Task: estimate the r2SCAN meta-GGA result for CaBi [P63/mmc, hexagonal] (+1.6% biaxial strain in the (0001) plane).
Answer: out-of-plane strain normal to (0001) -0.404 %

Task: estimate the r2SCAN meta-GGA result for LaTiBiO6 [P312, trigonal].
Answer: volumetric mass density 6.334 g cm⁻³, mean nearest-neighbour distance 2.043 Å, lattice parameter along the a axis 5.359 Å, cell length c 5.185 Å and Ti-site bond length averaged over the 6 nearest neighbours 1.975 Å

Task: estimate the r2SCAN meta-GGA result for Y3SbBi2 [P-3m1, trigonal].
Answer: minimum optical phonon frequency ω_min at the Γ point (imaginary modes negative) 70.00 1/cm

Task: estimate the PET-OMat-S (machine-learned potential) result for Mn4Pd4BiSb3 [P-43m, cubic].
Answer: polycrystalline longitudinal sound velocity 3.978 km/s, shear sound speed (polycrystalline) 1.909 km/s and ΘD (elastic) 233.8 K

Task: estimate the PET-OMat-S (machine-learned potential) result for Sn2Hg3Se2Te3 [R3m, rhombohedral] (remark: without LO-TO splitting).
Answer: maximum zone-center phonon frequency (no LO-TO splitting) 141 1/cm

Q: What does HSE06 hybrid DFT give for Ba2HgAsSb [P21/m, monoclinic]?
A: The V/N is 37.2 Å³/atom.

Task: estimate the DFT (PBEsol) result for Sr2AuCu [Amm2].
Answer: density of electronic states g(E) within roughly 0.2 eV on either side of the Fermi level 0.551 states/eV per atom, Fermi velocity averaged over the Fermi surface 5.096 10⁵ m/s, G_Hill 18.57 GPa, Hill-averaged Young's modulus 47.74 GPa, unscreened plasma energy averaged over polarisation directions 4.165 eV and directionally averaged resistivity–mean free path product 17.06 10⁻¹⁶ Ω m²

Q: What does DFT (PBEsol) give for HfGe3Zr4N2 [Fmmm, orthorhombic] (remark: without LO-TO splitting)?
A: The maximum zone-center phonon frequency (no LO-TO splitting) is 613 1/cm.

Q: What does DFT-LDA give for V2Se [P4/nmm, tetragonal] (remark: without LO-TO splitting)?
A: The maximum zone-center phonon frequency (no LO-TO splitting) is 333 1/cm.

Task: estimate the r2SCAN meta-GGA result for MgZn3S3Se [Amm2, orthorhombic] (-2% biaxial strain in the (001) plane).
Answer: V/N 20.8 Å³/atom

Q: What does MACE-MPA-0 (machine-learned potential) give for NaSr2AcTe3Se [Pm, monoclinic]?
A: The V/N is 35.7 Å³/atom.

Q: What does PET-MAD-S 1.6 (machine-learned potential) give for CsCdAs [P4/nmm, tetragonal]?
A: The formation enthalpy is -0.56 eV/atom.